## Co10Te3 (space group P63/mmc)
r2SCAN, with faces that a learned potential relaxed and DFT didn't results
formation energy of a 5 nm particle, from slabs that a learned potential relaxed and DFT didn't: 0.258 eV per atom

## Pb6Sc7Hf8N12 (space group P-31m)
r²SCAN results
shear modulus: 42 GPa
Young's modulus: 108 GPa

## tetragonal ordered Zr0.5Ti0.5In (space group I4/mmm, tetragonal)
r²SCAN results
energy of formation: -0.35 eV per atom

## ErSi (space group Cmcm)
r2SCAN, with faces that a learned potential relaxed and DFT didn't results
formation energy of a 5 nm particle, from slabs that a learned potential relaxed and DFT didn't: -0.657 eV per atom

## rhombohedral AgCrTe2 (space group R-3m, rhombohedral)
r2SCAN+rVV10 results
remark: the magnetic order is undecided
largest atomic moment: 3.31 μB
magnetisation: 0.00 T
size of the spin polarisation at Fermi level: 0.00 %
lead of parallel spins over the best other order: -3 meV per magnetic atom

## cubic TiMoTc2 (space group Fm-3m, cubic), H_i
r²SCAN results
binding energy of one added H atom: -0.55 eV
volume that one added H atom takes up: 3.0 Å³
change of the cell's net moment with one H atom added: 0.00 μB

## tetragonal MgBe3Te4 (space group I-42m, tetragonal), H_i
r²SCAN results
remark: may include the filling of a band
binding energy of one added H atom: -1.84 eV

## trigonal Ag15Co15Pt2InSbO38 (space group P3, trigonal)
r2SCAN+U+rVV10 results
energy of formation: -0.93 eV per atom

## Ti8N7 (space group P-1)
r²SCAN results
density: 5.28 g/cm³
energy above competing phases: 3 meV/atom
cohesive energy: 6.61 eV/atom
states at Fermi level: 0.41 per eV per atom

## tetragonal MgZrRh2 (space group P4/mmm, tetragonal)
r²SCAN results
net moment: 0.00 μB per atom

## orthorhombic Rb2MgS2 (space group Ibam, orthorhombic)
r2SCAN+rVV10 results
volume: 29.6 Å³ per atom

## 2H-SiC (space group P63mc, hexagonal)
G0W0@r2SCAN results
calculated excess of the least direct gap over the band gap by G0W0, before the exciton: 1.89 eV

## orthorhombic CuMnS2 (space group Pnma, orthorhombic)
the study of a magnetic slab (r2SCAN) results
rise of the most magnetic element's moment at the face: -0.04 μB

## rhombohedral Fe35Ga2Al7Si26 (space group R-3, rhombohedral)
r²SCAN results
energy of formation: -0.27 eV per atom

## tetragonal Y2HfN2Se2 (space group I41/acd, tetragonal)
r²SCAN results
density: 6.88 g/cm³
energy above competing phases: 49 meV/atom
cohesive energy: 6.19 eV/atom

## monoclinic Ag3InF6 (space group P21/c, monoclinic)
r2SCAN+rVV10 results
electrons' distance to the next band at their edge: 3.32 eV
holes' least distance to the next band, among the states near their edge: 0.00 eV
hole mass in the lightest direction: 11.99 mₑ
hole mass in the heaviest direction: 41.75 mₑ
distance from the holes' edge to the other spin's: 0.00 eV
holes' distance to the next band at their edge: 0.08 eV

## trigonal Li2La5Y3Si6O24(O2) (space group P3, trigonal)
r²SCAN results
volume: 12.8 Å³ per atom

## trigonal ZnSeCl(0001) surface (space group P-3m1, trigonal)
r2SCAN+rVV10 results
remark: about 1.4 eV less on a face of like energy; the crystal distorts in a learned potential
semilocal ionisation energy: 8.25 eV
semilocal electron affinity: 6.78 eV

## RbHf2ZrNbN5 (space group R3m)
r²SCAN results
volume: 13.2 Å³ per atom

## tetragonal Sr5ZnSn2N2(001) surface (space group P4/mmm, tetragonal)
RPBE results
adsorption energy of N by RPBE: 0.60 eV

## cubic HoPd3S4 (space group Pm-3n, cubic)
r²SCAN results
remark: 4f moments left out
net moment: 0.00 μB per atom

## CuAlP4 (space group P21/c)
a learned potential, on slabs that it relaxed and DFT didn't results
mean surface energy of the equilibrium shape, from slabs that a learned potential relaxed and DFT didn't: 0.86 J/m²
share of the equilibrium shape on its main form of face, from slabs that a learned potential relaxed and DFT didn't: 31 %
flatness of the equilibrium shape, from slabs that a learned potential relaxed and DFT didn't: 1.32
elongation of the equilibrium shape, from slabs that a learned potential relaxed and DFT didn't: 1.07
sphericity of the equilibrium shape, from slabs that a learned potential relaxed and DFT didn't: 0.91

## monoclinic Co2ScAl3O8 (space group P21, monoclinic)
r2SCAN+U results
volume: 10.0 Å³ per atom

## Fe6SnSb3 (space group P63/m)
r²SCAN results
calculated band gap: 0.00 eV

## tetragonal Ba4GeSe2 (space group I-42d, tetragonal), spin-unpolarized
r²SCAN results
density: 5.13 g/cm³
cohesive energy: 4.03 eV/atom

## trigonal NaAg2Y3F12 (space group P3, trigonal)
derived from HSE06, and from the study of self-trapping (r2SCAN, with the carrier's self-interaction removed), with any spin-orbit correction results
calculated band gap, with any spin-orbit shift, less the depth of the self-trapped hole's level: 1.74 eV

## Li4MgN2 (space group C2/m)
HSE06 results
calculated band gap: 2.28 eV

## orthorhombic Si2OTeF4 (space group Cmcm, orthorhombic)
HSE06 results
calculated least direct gap: 4.40 eV

## CuAu-I ordered In0.5Ga0.5As(100) surface
r2SCAN+rVV10 results
surface energy: 0.75 J/m²

## orthorhombic NOF (space group P212121, orthorhombic)
HSE06 results
calculated band gap: 4.91 eV

## triclinic LiZn3InS5(3-14) surface (space group P1, triclinic)
r2SCAN+rVV10 results
surface energy: 0.69 J/m²

## tetragonal BiCuI4(210) surface (space group P4122, tetragonal)
r²SCAN results
surface energy: 0.16 J/m²